Computed values

transition-state theory on HSE06//r²SCAN+rVV10 run on single-atom Ta on H-saturated diamond(111) (one H per top-layer C) (remark: the same calculation in r2SCAN+rVV10 missed its lab check on barriers; the prefactor is assumed, and may be tenfold off; only a scale, as the barrier is under 3 kT) finished: rate constant k_hop(25 °C) per path, easiest direction = 1.9e+12 s⁻¹, rate constant k_hop(100 °C) per path, easiest direction = 3.1e+12 s⁻¹, rate constant k_hop(250 °C) per path, easiest direction = 5.6e+12 s⁻¹, rate constant k_hop(400 °C) per path, easiest direction = 8.4e+12 s⁻¹
transition-state theory on r²SCAN+rVV10 run on single Pt adatom on Cu(110) with both in-plane lattice constants reduced by 1.5% (remark: not checked against measurements) finished: rate constant k_hop(25 °C) per path, easiest direction = 6200 s⁻¹, rate constant k_hop(100 °C) per path, easiest direction = 310000 s⁻¹, rate constant k_hop(250 °C) per path, easiest direction = 2.7e+07 s⁻¹, rate constant k_hop(400 °C) per path, easiest direction = 3.3e+08 s⁻¹